Calculated properties

At the PET-OMAD-S (machine-learned potential) level, neutral B in an interstitial position in hexagonal Hg$_{2}$La in P6/mmm (36-atom supercell, Hg-rich conditions) shows a formation energy of 1.99 eV. According to SevenNet-l3i5 (machine-learned potential), a neutral Sc vacancy in YScInN3 in P3m1 (24-atom cell, from the pure elements) has a formation energy of 7.95 eV. According to r²SCAN, a neutral Sr-site vacancy (17-fold site) in monoclinic Sb$_{4}$Sr$_{3}$Zn$_{4}$ in C2/m (supercell size: 33 atoms, reference: pure elements) (remark: doubtful: it includes the strain energy of another functional's geometry) has a formation energy of 1.60 eV. According to PBE, a neutral Se-site vacancy in trigonal Hg$_{2}$S$_{2}$SeZn in P3m1 (supercell size: 24 atoms, reference: pure elements) has a formation energy of 1.26 eV.